PET-OMat-S (machine-learned potential) run on ZrCo3B2 (P6/mmm), C substituting for B, 1 in 12 finished: substitution energy E_sub = 1.2 eV
MACE-MPA-0+D3(BJ) (machine-learned potential) run on Sr2AlNbO6 (Fm-3m), Ge substituting for Al, 1 in 4 finished: substitution energy E_sub = 4.2 eV